Relaxed structures from a DFT study of the gas-phase addition Mo((CH3)3CN)2Cl2 + Si2H6 → Mo(SiH3NC(CH3)3)((CH3)3CN)(SiH3)Cl2

They can include metastable forms and fragments. Learned potentials proposed many of the starting structures.

A free molecule (8 C, 2 Cl, 24 H, 1 Mo, 2 N and 2 Si atoms, singlet), relaxed in ωB97X-D3(BJ):
39
pbc="F F F"
Mo 0.849 0.13 0.66
C 0.973 -0.992 -3.154
H 0.966 0.1 -3.288
H 1.455 -1.449 -4.032
H -0.068 -1.345 -3.102
C 1.745 -1.375 -1.887
C 1.69 -2.885 -1.627
H 0.649 -3.233 -1.563
H 2.191 -3.421 -2.448
H 2.199 -3.13 -0.683
C 3.189 -0.867 -1.937
H 3.719 -1.335 -2.781
H 3.211 0.225 -2.065
H 3.717 -1.113 -1.004
N 1.092 -0.727 -0.76
C -2.664 1.854 1.387
H -3.135 2.454 2.181
H -2.158 2.538 0.689
H -3.464 1.329 0.843
C -1.659 0.871 1.998
C -0.572 1.65 2.75
H -0.04 2.351 2.086
H 0.157 0.977 3.228
H -1.029 2.252 3.548
C -2.336 -0.113 2.959
H -2.782 0.432 3.804
H -1.595 -0.825 3.353
H -3.137 -0.677 2.459
N -1.02 0.084 0.906
Si -1.946 -0.871 -0.252
H -3.373 -0.903 0.156
H -1.846 -0.26 -1.595
H -1.442 -2.261 -0.278
Cl 1.739 -1.079 2.477
Cl 2.723 1.553 1.008
Si 0.568 2.191 -0.768
H 1.681 2.35 -1.736
H -0.687 2.091 -1.579
H 0.441 3.427 0.047
